DFT results

With HISS, we obtain for CoNi3Cu10 (C2) a magnetic moment of 0.15 μB/atom.
With BEEF-vdW, we obtain for the Sc3Co2Pd (110) surface (P4/mmm) (8.9 Å slab) a magnetic moment of 0.09 μB/atom.
Calculations on the FePt4Pd4 (110) surface (I4/mmm) (17.4 Å slab) with PBEsol yield a magnetic moment of 0.58 μB/atom.
Calculations on a (11-20) surface slab of PtFeO2 (thickness ≈ 8 Å, indices referred to the ordered cell) with vdW-DF2 yield a magnetic moment of 0.43 μB/atom.
With HSE06, we obtain for the PdNi5 (10-10) surface (P-3m1) (11.0 Å slab) a magnetic moment of 0.78 μB/atom.
With r²SCAN, we obtain for MnCoPdAu6 (Cm) a magnetic moment of 0.74 μB/atom.
Calculations on the CaMnFeSi2 (100) surface (I-4m2) (3.8 Å slab) with HISS (remark: doubtful) yield a magnetic moment of 1.38 μB/atom.
Calculations on Cr5MnRh6 (Cmmm) with PBEsol (remark: not the ground state; doubtful) yield a magnetic moment of 0.10 μB/atom.
With PBEsol, we obtain for the ErSF (100) surface (P4/nmm) (3.7 Å slab) (remark: not the ground state) a magnetic moment of 1.00 μB/atom.
Calculations on rock-salt TmAs (Fm-3m) with HISS yield a magnetic moment of 0.82 μB/atom.
With HSE06, we obtain for the CoCu8 (110) surface (I4/mmm) (10.6 Å slab) a magnetic moment of 0.22 μB/atom.
Calculations on SmRh2B2C (I4/mmm) with BEEF-vdW yield a magnetic moment of 0.89 μB/atom.